Relaxed structures from a DFT study of the gas-phase ligand exchange Ni(dmap)2 + SiH(CH3)3 → NiH(dmap) + Si(CH3)3(OCH(CH2N(CH3)2)(CH3)); dmap: 1-dimethylamino-2-propoxide

They can include metastable forms and fragments. Learned potentials proposed many of the starting structures.

The products' complex (13 C, 34 H, 2 N, 1 Ni, 2 O and 1 Si atoms, singlet), relaxed in ωB97X-D3(BJ):
53
pbc="F F F"
Ni 0.385 1.414 0.46
C -1.356 -1.373 -2.975
H -1.428 -0.988 -4.005
H -2.314 -1.193 -2.464
H -1.188 -2.457 -3.025
C -0.228 -0.687 -2.206
H 0.727 -0.888 -2.729
O -0.168 -1.197 -0.884
C -0.492 0.817 -2.188
H -1.448 1.002 -1.679
H -0.561 1.155 -3.24
N 0.513 1.656 -1.494
C 1.855 1.45 -2.061
H 2.547 2.173 -1.615
H 2.219 0.447 -1.816
H 1.836 1.585 -3.16
C 0.122 3.07 -1.682
H -0.879 3.213 -1.257
H 0.836 3.713 -1.15
H 0.127 3.334 -2.756
C -3.354 0.362 1.207
H -2.983 -0.535 0.684
H -4.063 0.878 0.542
H -3.895 0.05 2.118
C -2.178 1.291 1.521
H -2.594 2.182 2.049
O -1.5 1.665 0.371
C -1.194 0.594 2.47
H -1.048 -0.442 2.132
H -1.541 0.576 3.523
N 0.129 1.261 2.378
C 0.071 2.628 2.925
H -0.655 3.219 2.356
H -0.218 2.608 3.992
H 1.061 3.092 2.825
C 1.142 0.485 3.107
H 0.852 0.366 4.168
H 1.247 -0.505 2.646
H 2.109 0.997 3.043
C 2.584 -1.844 -0.219
H 3.192 -2.604 0.3
H 2.614 -0.906 0.357
H 3.059 -1.658 -1.196
Si 0.825 -2.438 -0.412
H 1.863 1.33 0.59
C 0.802 -3.836 -1.659
H 1.114 -3.503 -2.662
H 1.507 -4.622 -1.341
H -0.195 -4.295 -1.744
C 0.144 -3.057 1.209
H 0.683 -3.963 1.527
H -0.923 -3.31 1.107
H 0.238 -2.312 2.012
